First-principles data

[GW (G0W0@HSE06)] VO4 (C2/c, No. 15): theoretical E_gap = 3.4 eV
[rMS-RPBEl] HfSeTe (P3m1), at 4.5 GPa: theoretical E_gap = 0.0 eV
[DFT-HSE06] zinc blende CdS (F-43m, No. 216), +3% shear strain between [110] and [001]: theoretical E_gap = 2.1 eV; vs measured: unstrained CdS (zincblende, F-43m): band gap 2.4 eV (300 K, direct)
[DD-RSH-CAM] B3PAsSb (Cm, No. 8), +1.6% uniaxial strain along [100]: theoretical E_gap = 1.2 eV
[DFT-PBEsol] Ca2NiAuIn4 (Amm2): theoretical E_gap = 0.0 eV
[TM] Nb2PbO6 (C2/m, No. 12), -3% biaxial strain in the (001) plane: theoretical E_gap = 2.9 eV
[DFT-HSE06] Sr4GeS5 (I4, No. 79), at 1 GPa: theoretical E_gap = 3.1 eV
[DFT-PBEsol] CdNiRhSc (F-43m, No. 216): theoretical E_gap = 0.0 eV
[DFT-HSE06] Mg2Y3Sc (P4/mmm), +3% uniaxial strain along [100], other dimensions held: theoretical E_gap = 0.0 eV
[LDA (VWN)] NiPtCo2 (I4/mmm, No. 139): theoretical E_gap = 0.0 eV
[SCAN0] MgBe3Te4 (P-43m, No. 215): theoretical E_gap = 3.6 eV
[DFT-HSE06] Ta2GaAlCa2O10 (C2, No. 5): theoretical E_gap = 5.4 eV
[DD-RSH-CAM] NaAgAl2S2Te2 (C2): theoretical E_gap = 3.2 eV
[MS0] ordered Al0.25In0.75Te (I422, No. 97): theoretical E_gap = 0.0 eV
[r²SCAN+D4] ZnCd2S3 (P63mc, No. 186): theoretical E_gap = 1.8 eV
[RS-DDH] BiTlMgCl6 (P312, No. 149): theoretical E_gap = 5.7 eV